Simulation summary

A 2D sheet of ordered Bi₂S₀.₅Se₁.₅Te (C2/m, monoclinic) (2-layer) was studied in PBE+D3(BJ), where its mean distance to the closest neighbouring atom equals 2.923 Å, its thickness between the outermost atoms equals 16.98 Å and its mean interlayer distance equals 9.743 Å.